Within DFT-PBEsol, ordered W0.5Mo0.5Si2 (C2/m, monoclinic) is found to have a closest atom–atom distance of 2.589 Å. ZrSe2 (P21/c) was studied in DFT-PBEsol, where its closest atom–atom distance equals 2.604 Å. ordered ZnS0.5Se0.5 (Cm, monoclinic) was studied in DFT-PBEsol, where its closest atom–atom distance equals 2.318 Å. Nb2Cr2CN (P21/m) was studied in DFT-PBEsol, where its closest atom–atom distance equals 1.986 Å. Within DFT-r2SCAN, In4GaAlN6 (Cm, monoclinic) is found to have a closest atom–atom distance of 1.893 Å. ordered Zr0.5Ti0.5O2 (C2/m, monoclinic) was studied in DFT-r2SCAN, where its closest atom–atom distance equals 1.754 Å. LiScTe4 (P21/c, monoclinic) was studied in DFT-PBEsol, where its closest atom–atom distance equals 2.774 Å. ordered Zr0.5Ti0.5N (C2/m, monoclinic) was studied in DFT-PBE, where its closest atom–atom distance equals 2.128 Å. Within DFT-r2SCAN, RuPtGeSi (P21, monoclinic) is found to have a closest atom–atom distance of 2.521 Å. Within DFT-PBEsol, InAl3N4 (Cm) is found to have a closest atom–atom distance of 1.861 Å. Within DFT-PBEsol, W2MoCrN4 (Cm, monoclinic) is found to have a closest atom–atom distance of 2.049 Å. Within DFT-PBEsol, AgCu4Al5 (Cm, monoclinic) is found to have a closest atom–atom distance of 2.383 Å. ordered In0.25Al0.75As (Cm, monoclinic) was studied in DFT-PBEsol, where its closest atom–atom distance equals 2.435 Å.